Calculated properties

crystal & symmetry & case & functional & computed band gap E$_{g}$ [eV] \\
\hline
MgCdS$_{2}$ & P4/mmm & at a pressure of 3 GPa & r2SCAN0 & 2.26 \\